[PBEsol] Ba1 O6 Pb1 Sr1 Zr1 [F-43m, No. 216]: energy of formation = -2.6 eV per atom
[r2SCAN] beta-gallium oxide (remark: doubtful: it includes the strain energy of another functional's geometry): energy of formation = -2.1 eV per atom [expt.: formation enthalpy -1089 kJ/mol (298.15 K)]
[LDA] HfSSe [P3m1], sheet, 1 layer (remark: doubtful: it includes the strain energy of another functional's geometry): energy of formation = -1.5 eV per atom
[PBE] O8 Sc1 Ta2 Y1 [P2, No. 3] (remark: doubtful: it includes the strain energy of another functional's geometry): energy of formation = -3.2 eV per atom
[PW91] Bi1 Li2 Lu1 S4 [C2/m, No. 12] (remark: doubtful: it includes the strain energy of another functional's geometry): energy of formation = -1.4 eV per atom
[LDA] B2 In1 N3 [P63/mcm, No. 193] (remark: doubtful: it includes the strain energy of another functional's geometry): energy of formation = -0.7 eV per atom
[PBEsol] Br8 Cd1 Li3 Na3 [C2/m, No. 12]: energy of formation = -1.5 eV per atom
[SevenNet-0 (machine-learned potential)] rock salt lithium chloride [Fm-3m, No. 225]: energy of formation = -1.9 eV per atom [expt.: formation enthalpy -408.4 kJ/mol (cubic, 298 K)]
[PBE] Ag1 Ti3 [Imm2, No. 44]: energy of formation = 0.1 eV per atom
[MACE-MPA-0 (machine-learned potential)] Ge3SnSi2N8 [Pm]: energy of formation = -0.4 eV per atom
[LDA] HfSn3O8 [P-42m] (remark: doubtful: it includes the strain energy of another functional's geometry): energy of formation = -2.3 eV per atom
[LDA] Cl2 Cs2 F4 Si1 [I4/mmm, No. 139]: energy of formation = -2.9 eV per atom
[SevenNet-l3i5+D3(BJ) (machine-learned potential)] S1 Sb2 Te2 [R3m, No. 160]: energy of formation = -0.2 eV per atom
[PBEsol] Ge1 O8 Pb1 Si1 Sn1 [P2, No. 3]: energy of formation = -1.7 eV per atom
[PBE+D3] PbGeO3 (lead metagermanate) [Cm, No. 8] (remark: doubtful: it includes the strain energy of another functional's geometry): energy of formation = -1.3 eV per atom
[MACE-MPA-0 (machine-learned potential)] α-tin monoxide (remark: doubtful: it includes the strain energy of another functional's geometry): energy of formation = -1.4 eV per atom [expt.: formation enthalpy -286 kJ/mol, or -1.48 eV/atom (tetragonal)]